DFT results

formula  case  theory  remark  result
unsupported (110) nanosheet comprising 6 cationic layers of t-Hf₀.₅Zr₀.₅O₂ (P42/nmc)  indexed on a 3.6 × 3.6 × 5.2 Å cell, Hf and Zr in alternate planes, at +1.5% biaxial strain, bare, held to its symmetry  HSE06 on r2SCAN+rVV10 geometries  not checked against measurements; keeps its phase only while its symmetry is held  surface energy per unit area (mean of both faces, relative to the equally strained crystal) 1.91 J/m^2; total energy referenced to the zero-strain bulk monoclinic phase (space group P21/c) 682.2 meV per cation; absolute vacuum-level difference between the two surfaces 0.00 eV
substrate-free HfO₂ film with a thickness of 8 cation layers, cut parallel to the (101) plane of the polar Pca21 crystal  polar c direction, ε_∥ = +1.5% (biaxial), each 37 Å² cell carrying 1 extra OH⁻ on its positive surface and 1 extra H⁺ on its negative surface  PBEsol on r2SCAN+rVV10 geometries  not checked against measurements  surface energy per unit area (mean of both faces, relative to the equally strained crystal and free H2O at 0 K) 1.26 J/m^2; energy relative to the bulk monoclinic (P21/c) phase without strain and free H2O at 0 K 444.8 meV per cation; total energy of the uncleaved crystal at matching strain relative to that of undeformed monoclinic bulk (space group P21/c) 76.7 meV per cation; reaction energy relative to the bare film per pair of charges added to the surfaces, with uptake of H₂O (negative if favorable) -2.905 eV
unsupported (100) nanosheet comprising 8 cationic layers of t-ZrO₂ (P42/nmc)  3.6 × 3.6 × 5.2 Å cell setting, surface peroxide formed by adding 3 O per face per 37 Å² cell  LDA on r2SCAN+rVV10 geometries  not checked against measurements; it may have no barrier to the lower form; only metastable  surface energy per unit area (mean of both faces, relative to the crystal and free O2 at 0 K) 1.78 J/m^2; energy above the monoclinic bulk (space group P21/c), with O₂ referenced to the free molecule at 0 K 573.3 meV per cation; absolute vacuum-level difference between the two surfaces 0.00 eV